Computed values

According to DFT (PBEsol), HfSnO4 [P-421m] (remark: doubtful: it includes the strain energy of another functional's geometry) has a formation energy of -2.69 eV atom⁻¹.
At the DFT (r2SCAN) level, chalcopyrite copper gallium sulfide shows a formation energy of -0.72 eV atom⁻¹.
At the PET-OMAD-S+D3(BJ) (machine-learned potential) level, Be2Br3Cl [Cm] shows a formation energy of -1.29 eV atom⁻¹.
According to PBE+D3(BJ), a free-standing 2D crystal of Nb2ZrHf2S10 [Cm] (1 monolayer) has a formation energy of -1.34 eV atom⁻¹.
According to DFT-LDA, SnNiAu [I4/mmm] (remark: doubtful: it includes the strain energy of another functional's geometry) has a formation energy of -0.07 eV atom⁻¹.
According to PBE+D3(BJ), ordered Mg0.25Cd0.5Zn0.25Te [I-4] has a formation energy of -0.40 eV atom⁻¹.
According to DFT (PBE), Zn3SeS2 [Imm2] has a formation energy of -0.77 eV atom⁻¹.
At the DFT (PBEsol) level, Cr2MoO9 [Cmmm] shows a formation energy of -1.54 eV atom⁻¹.
At the MACE-MPA-0 (machine-learned potential) level, Cs2Zn2B2As3PO16 [P1] shows a formation energy of -1.95 eV atom⁻¹.
At the PET-OMAD-S+D3(BJ) (machine-learned potential) level, CdHgZnS3 [Imm2] shows a formation energy of -0.58 eV atom⁻¹.
At the DFT (PBEsol) level, HfVNiSi2 [I-4m2] shows a formation energy of -0.55 eV atom⁻¹.
According to MACE-MPA-0 (machine-learned potential), ordered NaTa0.5Nb0.5O3 [P4/mmm] has a formation energy of -2.68 eV atom⁻¹.
At the PBE+D3(BJ) level, HfSTe [P3m1] shows a formation energy of -1.25 eV atom⁻¹.
According to DFT (PBEsol), ordered TiTa0.5Nb0.5Co6 [I4/mmm] has a formation energy of -0.27 eV atom⁻¹.
At the DFT (PBE) level, CsPbBrCl2 [P4/mmm] (remark: doubtful: it includes the strain energy of another functional's geometry) shows a formation energy of -1.51 eV atom⁻¹.
At the PET-MAD-S 1.6+D3(BJ) (machine-learned potential) level, ordered BiSbSe1.5S1.5 [Cm] shows a formation energy of -0.40 eV atom⁻¹.